| crystal | space group | system | theory | remark | surface energy [J/m2] |
|---|---|---|---|---|---|
| InSnGeAs | R3m | (11-23) facet | r²SCAN+rVV10 | - | 0.86 |
| MgVO2 | P4/mmm | (112) facet | r²SCAN+U | - | 1.70 |
| Zn7InCrSn3ON11 | Pmn21 | (110) facet, no spin | DFT-r2SCAN | may be polar | 1.43 |
| Cd2PCl | I-42d | (101) facet | DFT-r2SCAN | - | 0.32 |
| Zr(SeO3)2 | Pa-3 | (100) facet | r²SCAN+rVV10 | - | 0.44 |
| Zr3Cu2AlN | Fd-3m | (110) surface | DFT-PBEsol | - | 2.12 |
| AgCuF5 | C2/c | (10-1) facet | DFT-r2SCAN | may be polar | 0.47 |
| PaNi3 | P63/mmc | (0001) facet, no spin | DFT-r2SCAN | - | 1.47 |
| Cs3NbTe4 | Pnma | (011) facet | r²SCAN+rVV10 | - | 0.23 |
| NF3 | P63mc | (21-30) surface | r²SCAN+rVV10 | - | 0.08 |
| Pd8Pt2Ga | C2/m | (111) facet | DFT-r2SCAN | - | 1.72 |
| MgHfS3 | R3c | (10-17) surface | DFT-r2SCAN | - | 0.70 |